First-principles data

When the monoclinic OsK2Br6 (001) surface (No. 12) (film thickness 5.9 Å) is calculated with HSE06, the IP is 6.1 eV.

We ran r2SCAN on the monoclinic BiScO3 (001) surface (No. 14) (film thickness 7.5 Å) and found that its IP is 6.0 eV.

We ran HSE06 on a film, in (10-10) orientation, of AgLaCs2I6 (≈7-Å-thick layer) and found that its IP is 5.7 eV.

We ran HSEsol on the monoclinic AlGa2P3 (010) surface (No. 9) (film thickness 17.3 Å) and found that its IP is 5.9 eV.

We ran r2SCAN on the (010) surface of Rb2ZrCl4Br2 (C2/m) (14.5 Å film) and found that its IP is 7.3 eV.

When the rhombohedral ZnHg2MgTe4 (11-20) surface (No. 160) (film thickness 4.5 Å) is calculated with r2SCAN, the IP is 5.5 eV.

We ran HISS on a film, in (100) orientation, of TaMg2N3 (approximately 10 Å in thickness, {11-20}-oriented with respect to the parent hexagonal axes) and found that its IP is 5.8 eV.

When a 2D sheet of monoclinic N2S3Cl2 (No. 4) (1-layer) is calculated with LDA (remark: doubtful), the IP is 6.2 eV.

When a 2D sheet of Sb4Se3Te3 is calculated with LDA (remark: doubtful), the IP is 5.4 eV.

We ran r2SCAN on the (010) surface of Cs2BeO2 (C2/m) (8.8 Å film) and found that its IP is 3.1 eV.

We ran PBEsol on the rhombohedral GaAgTe2 (11-20) surface (No. 160) (film thickness 4.4 Å) and found that its IP is 5.5 eV.

We ran PBEsol on the monoclinic GaMgAs (100) surface (No. 5) (film thickness 14.8 Å) and found that its IP is 4.5 eV.